Calculations on an O–O defect pair (O_{i}–O_{i}) in hafnia [Pca21, #29] (charge +1, spin 1/2, about C1 symmetry, nucleus: O with 1 O at 1.32 Å and 3 Hf at 2.15 to 2.80 Å, part of the defect, 1.32 Å from the atom with the most spin) with PBEsol on HSE06 geometries (remark: this charge is never the stable one; the electron may be partly the host's own) yield an a_iso(¹⁷O) of -11.6 MHz, an anisotropic ¹⁷O hyperfine coupling constant b (A∥ = a + 2b) of -42.4 MHz, a ¹⁷O nuclear quadrupole coupling e²Qq/h of -14.5 MHz and a Voronoi spin population of the atom of 0.243 electrons.
Calculations on a Zr–vacancy defect pair (ZrIn–VIn) in cubic indium(III) oxide (charge -1, spin 1/2, on the In site with 6 O at a mean 2.18 Å and the In site with 6 O at a mean 2.19 Å, about C1 symmetry, nucleus: O with 4 In at 2.16 to 2.22 Å, 2.66 Å from the atom with the most spin) with DD-PBE0 on HSE06 geometries (remark: this charge is never the stable one) yield an a_iso(¹⁷O) of -6.21 MHz, an anisotropic ¹⁷O hyperfine coupling constant b (A∥ = a + 2b) of -10.5 MHz and a Voronoi spin population of the atom of 0.057 electrons.
Calculations on Si on Zr's site next to a vacancy of O in monoclinic ZrO2 [P21/c] (charge -1, spin 1/2, on the O site with 3 Zr at a mean 2.09 Å, about C1 symmetry, nucleus: O with 1 Si at 1.69 Å and 2 Zr at 2.10 to 2.22 Å, 1.69 Å from the atom with the most spin) with HSE06 yield an a_iso(¹⁷O) of -27.3 MHz, an anisotropic ¹⁷O hyperfine coupling constant b (A∥ = a + 2b) of -6.11 MHz, a ¹⁷O nuclear quadrupole coupling e²Qq/h of -2.95 MHz, an electric field gradient asymmetry parameter of 0.69, a Voronoi spin population of the atom of 0.038 electrons and an integrated s spin density inside the atomic PAW sphere of 0.003 electrons.
With DD-PBE0 on HSE06 geometries, we obtain for a Ni-on-Al substitution (NiAl) in sapphire (aluminum oxide) (charge 0, spin 1/2, about C1 symmetry, nucleus: O with 3 Al at 1.84 to 1.94 Å and 1 Ni at 1.94 Å, 1.94 Å from the atom with the most spin) an a_iso(¹⁷O) of -35.4 MHz, an anisotropic ¹⁷O hyperfine coupling constant b (A∥ = a + 2b) of -7.11 MHz and a Voronoi spin population of the atom of 0.033 electrons.